First-principles data

gaseous Fe(dmbd)(CO)3, name: tricarbonyl(2,3-dimethylbutadiene)iron by binary-encounter-Bethe (BEB) theory on Hartree-Fock orbitals with an ωB97M-V threshold (remark: not checked against measurements; its ionization threshold is unsure) → electron-impact TICS at 50 eV 21.2 Å², electron-impact TICS at 70 eV 23.6 Å², electron-impact TICS at 100 eV 23.9 Å², electron-impact TICS at 200 eV 20.2 Å², electron-impact TICS at 500 eV 12.5 Å², electron-impact TICS at 1000 eV 7.79 Å²
α-cristobalite SiO2(101) with 4.9 single Si-OH groups per nm², reaction O-VOCl2* + H2O + H2O → O-VOCl(OH)* + HCl + H2O (co-reactant's ligand exchange; following O-H* + VOCl3 → O-VOCl2* + HCl; the grafted V is bonded to one O of the surface), 1.63 nm² supercell by transition-state theory on ωB97M-V//r2SCAN+rVV10 (remark: r2SCAN+rVV10 missed its lab check on barriers; the products lie above the transition state) → log10[k(100 °C)/s⁻¹], starting from the adsorbed state 4.1, log10[k(200 °C)/s⁻¹], starting from the adsorbed state 6.0, log10[k(300 °C)/s⁻¹], starting from the adsorbed state 7.3, log10[k(400 °C)/s⁻¹], starting from the adsorbed state 8.1
unpassivated (110) face of rutile-structured SnO2, ordered monolayer of the sulfonic acid C4H10O3S (R-SO3H → RSO3* + H*, R = butyl, H* on a surface anion), coverage 4.66 molecules nm⁻², 2 per surface cell by BEEF-vdW on rev-vdW-DF2 geometries (remark: not checked against measurements; sensitive to the slab's thickness; not every molecule is bonded to the surface) → reaction energy per molecule relative to the uncoated surface and gas-phase molecules (negative = favorable) -1.88 eV
m-ZrO2, Y_Zr–Nb_Zr complex, charge +1, spin 1/2, about C1 symmetry, nucleus: Y with 7 O at 2.18 to 2.36 Å, part of the defect, 2.36 Å from the atom with the most spin by DFT-HSE06 (remark: the isotropic part lacks core polarization) → smallest-magnitude principal component of A(⁸⁹Y) 3.12 MHz, ⁸⁹Y HFC principal value (middle in magnitude) 3.29 MHz, ⁸⁹Y HFC principal value (largest in magnitude) 3.58 MHz
the reaction WO2Cl2* → WOCl2* + O* on Si-terminated tetragonal WSi2(112) precovered with 5.6 I per nm², 1.24 nm² cell by harmonic transition-state theory on rev-vdW-DF2 (remark: this method missed its lab check on clean surfaces' barriers; the surface itself rearranges; counts from the reactant's rearranged layer; the top may be too high, as its layer is in a higher form than the reactant's; may include a further rebuilding of the surface; may be too fast, as any rise to the separated fragments isn't counted) → log10 of the reactive sticking coefficient at 300 °C, neglecting site blocking by the layer -1.9
Pca2₁ HfO2 with 12.5% Y on cation sites, compensated by vacancies on 3.12% of O sites, -2% biaxial strain relative to the polar phase's (111) plane, lowest-energy orientation for this phase, one Hf28Y4O62 SQS cell by DFT-r2SCAN (remark: not checked against measurements) → total energy relative to the ferroelectric orthorhombic (Pca2_1) film -0.2 meV per formula unit
a bilayer of GaSe-type GaInSe2 (Se-Ga-In-Se from the bottom) midway between AbbA BaaB and AbbA CbbC stacking, sites lettered from the bottom, anions in capitals by HSE06-D3(BJ) on r2SCAN+rVV10 geometries (remark: not checked against measurements; sensitive to the layer spacing, which this method didn't relax) → relative energy with respect to AbbA BaaB stacking 20.76 meV per unit cell
subsurface interstitial N beneath the Mo/Si-terminated tetragonal MoSi2(110) surface, adsorbate density 5.6 N nm⁻² (3/cell), lowest-energy subsurface position of the weakest-bound atom for depths down to 2.15 Å, remaining adsorbates on the surface by BEEF-vdW on rescaled rev-vdW-DF2 geometries (remark: the same calculation in rev-vdW-DF2 missed its lab check on pure metals; metastable, as a structure with another adatom moved lies lower) → energy relative to adsorbed N 1.18 eV
ordered In0.75Al0.25As (P-43m, no. 215), Ir_Al defect, alloy with ordered site occupancies by r2SCAN+rVV10 (remark: this charge state isn't settled) → shortest Ir–As separation, defect charge 0 2.40 Å, magnitude of the Ir displacement from its lattice site for defect charge 0 0.01 Å, shortest Ir–As separation, defect charge -1 2.42 Å, magnitude of the Ir displacement from its lattice site for defect charge -1 0.01 Å
C14 Os2Y, single-crystalline, (10-11) top surface, in-plane current with I ⟂ [-12-10], specularity parameter p = 0 at all surfaces by PBEsol + a Boltzmann size-effect model (remark: not checked against measurements; its bulk resistivity comes from a calculation that missed its lab check; the phonons aren't converged; the lattice has imaginary phonons at 295 K in one or more functionals; the mean free path is too short for Boltzmann transport to be reliable) → line resistivity at 295 K (5 nm CD, aspect ratio 1) 70.7 micro-ohm cm, line resistivity at 295 K (10 nm CD, aspect ratio 1) 63.1 micro-ohm cm, line resistivity at 295 K (20 nm CD, aspect ratio 1) 59.4 micro-ohm cm
zinc-blende InSb (F-43m), Au on In's site by r2SCAN+rVV10 (remark: the spin is unsure) → number of unpaired electrons in the -1 charge state 1, number of unpaired electrons in the -2 charge state 0.0, Au local moment for q = -1 (PAW sphere) 0.08 μ_B
sapphire (Al2O3), C_O defect, net magnetization 0 μB (q = +2), 1 μB (q = +1) by DFT-HSE06 (remark: it has rearranged away from the named sites; a lower electronic state was found; one charge is never the lowest (negative U); the carrier changes its orbital on the way; such barriers missed their lab check, and real ones can be far lower) → Marcus barrier for electron capture in charge state +2 0.27 eV, classical barrier for hole capture at charge state +1 (configuration-coordinate diagram) 0.11 eV, ΔEb for h⁺ capture (Marcus), initial charge state +1 0.02 eV
pristine W(110), one impact of a neutral 50 eV Ar atom, 75° off-normal incidence, aimed along a line 1.79 Å from one top-layer W atom and 1.24 Å from another, substrate temperature 0 K, at the instant of maximum force on the projectile by RPBE on r2SCAN geometries (remark: not checked against measurements; one trajectory, not a mean) → relative potential energy (reference: substrate at rest, projectile far from the surface) 3.63 eV
the reaction AlH(Cp)* → Al(Cp)* + H* on Al-terminated Ni2Al3(10-11) by RPBE//rev-vdW-DF2 (remark: this method puts whole depositions too far uphill) → reaction energy with each species adsorbed separately -0.59 eV
bixbyite In2O3 (Ia-3), Tc on In's site, on the In site with 6 O neighbours at a mean 2.19 Å, net spin 2 μB at charge +2 and 3 μB at charge +1, in a metastable form at charge +1 by DFT-r2SCAN (remark: such energies were too low in their lab check) → vertical excitation energy from the defect level to the CBM, initial charge state +1 1.46 eV
rhombohedral LaAlO3 (R-3c), interstitial Zn by DFT-HSE06 (remark: a lower state may be missing; r2SCAN misplaces the host's 4f levels; a charge may not be stable; the host's gap may be too narrow; this method missed its lab check) → (+/0) CTL above the VBM 4.87 eV, (+/0) CTL below the CBM 0.61 eV, (0/−) CTL above the VBM 5.06 eV, (0/−) CTL below the CBM 0.42 eV
reaction AlH(iPr-amd)* → AlH* + iPr-amd* on Al/Cu-terminated θ-CuAl2(101), iPr-amd: N,N'-diisopropylacetamidinate by harmonic transition-state theory on r2SCAN+rVV10//rev-vdW-DF2 (remark: the same calculation in rev-vdW-DF2 missed its lab check on barriers) → log10 k_fwd (s⁻¹) at 200 °C 2.9, log10 k_fwd (s⁻¹) at 300 °C 4.5, log10 k_fwd (s⁻¹) at 400 °C 5.5, log₁₀(k_−1/s⁻¹), reverse step, per site with θ = 1 for each reacting adsorbate, T = 300 °C 7.0
hexagonal GaN, S_N–Li_Ga complex, net magnetization 2 μB (q = +1), 1 μB (q = 0) by HISS + one-dimensional multiphonon theory with HSE06 coupling (remark: such values missed their lab check badly, and real capture can be far faster) → direct nonradiative multiphonon hole capture cross section at room temperature, initial charge state 0 2.4e-14 cm²
Ge(110) covered by 1 ML H (one per top Ge atom), etch step (*Ge)(*GeH)GeF2 + F(g) → (*GeH)GeF3 + *Ge• (F• breaking the Ge-Ge back bond; once the site has reacted with 1 HF), 1.36 nm² supercell by r2SCAN+rVV10 → product-state length of the new Ge-F bond 1.73 Å
Ta4N3 (I4/mmm), Na on Ta's site, vacancy-ordered rock-salt structure, the lowest of the inequivalent sites by DFT-r2SCAN → QTAIM atomic charge q(Na) 0.81 e, atomic magnetic moment of sodium 0 μ_B, Ω_rel 0.8 Å^3, nearest Na–N separation 2.23 Å
aq. HO2⁻ oxidation of SiH2(SiH3)-SiH3 (Si-Si bond, Si cluster model), alternative path (not the lowest found) via multi-step oxidation, 2 extra explicit waters, 1 M etchant by PBE0-D3(BJ)/SMD//B3LYP-D4 (remark: this method missed its lab check) → Gibbs free energy barrier at 25 °C (largest rise from the reactants or any preceding minimum) 51.4 kJ mol⁻¹
OsAl (Pm-3m), Si migration by the vacancy mechanism, starting from Si on Os's site and a vacancy of Os, whose lowest pair has Si moved to Al's site by DFT-r2SCAN (remark: this method missed its lab check; an upper bound) → extrinsic diffusion activation energy (fixed vacancy concentration) 1.47 eV
hydroxylated (-111) face of monoclinic-phase HfO2 with singly coordinated OH at 2.3 nm⁻² and bridging OH at 2.3 nm⁻², band of the symmetric Mo-F stretch of F bonded to Mo (one mode per cell) at the reacting site before the step O-MoF5* + H2O → O-MoF4(OH)* + HF (earlier: MoF6 binds at O-H and loses F as HF), 1.3 nm² surface cell by rev-vdW-DF2 (remark: not checked against measurements; other bonds also changed, which the equation doesn't show) → IIR per cell (E ⊥ surface) 53 km/mol
cubic BN (F-43m) containing 2.7×10²¹ cm⁻³ substitutional Ge on N sites (3.12% site fraction), neutral dopant in a 3m configuration, repeated periodically, cell clamped at the dopant-free r2SCAN lattice, SO coupling ignored by HSE06 on r2SCAN geometries (remark: not checked against measurements) → theoretical band gap Eg of the undoped host 5.785 eV